Calculated properties

At the r²SCAN+rVV10 level, the reaction O-Zr(NEtMe)2(OH)* + H2O → O-Zr(NEtMe)(OH)2* + HNEtMe (co-reactant's ligand exchange; following O-H* + Zr(NEtMe)4 → O-Zr(NEtMe)3* + HNEtMe and then O-Zr(NEtMe)3* + H2O → O-Zr(NEtMe)2(OH)* + HNEtMe; the grafted Zr is bonded to one O and one OH of the surface) on (101) surface of α-cristobalite SiO2 with 4.9 Q³ silanols per nm² (slab area 1.63 nm² per cell) (remark: not checked against measurements) shows a pre-reaction adsorption energy (negative = energetically favorable) of -0.86 eV, a ΔE_rxn (separated reactants → separated products) of -0.64 eV, an energy of the adsorbed products relative to the separated reactants, prior to desorption of -1.59 eV and an energy of desorption of the volatile reaction product of 0.95 eV.
According to ωB97M-V//r²SCAN+rVV10, the reaction Ga(CH3)3(g) + H* → Ga(CH3)2* + CH4(g) (exchange with a surface group; the two bonds swap partners) at a surface Si atom on Si(111)-H surface (periodic surface cell, 1.15 nm²) (remark: not checked against measurements) has a ΔE_ads before reaction (negative if bound) of -0.40 eV, a ΔE_rxn from the separated reactants to the separated products of -0.88 eV, a ΔE_rxn from the separated reactants to the adsorbed products, prior to desorption of -1.05 eV and a desorption energy of the volatile product of 0.17 eV.
At the HSE06-D3(BJ)//r²SCAN+rVV10 with a ωB97M-V cluster correction level, the reaction N-H* + B(OEt)3 → N-B(OEt)2* + EtOH (first ligand exchange) on β-phase Si3N4(0001) at coverages of 6.0 NH2 nm⁻² and 6.0 NH nm⁻² (slab area 1.50 nm² per cell) (remark: not checked against measurements) shows a pre-reaction adsorption energy (negative = energetically favorable) of -0.77 eV, a ΔE_rxn (separated reactants → separated products) of 0.04 eV, an energy of the adsorbed products relative to the separated reactants, prior to desorption of -0.40 eV and an energy of desorption of the volatile reaction product of 0.44 eV.